Compound & Space group & Theory & Remark & Result \\
\hline
tetragonal NiPt$_2$Pd & P4/mmm, tetragonal & r²SCAN+SOC & - & density of states within about 0.2 eV of the Fermi energy 0.846 states/eV per atom; maximum site-projected spin moment 1.016 μ_B; magnitude of the largest atomic orbital magnetic moment 0.067 μ_B \\
tetragonal MgZn$_4$S$_5$ & I$\bar{4}$m2, tetragonal & SCAN & doubtful: it includes the strain energy of another functional's geometry & formation energy per atom -1.09 eV/atom \\